{"compound": "ordered Sn1.5Ge1.5PN3", "space_group": "P-6, hexagonal", "method": "MACE-MPA-0 (machine-learned potential)", "remark": "doubtful: the cell and its end members may not have kept one structure", "energy of mixing from Sn3Ge3N8 and Sn3Ge3P8 in the P-6 structure [meV/atom]": 105.6}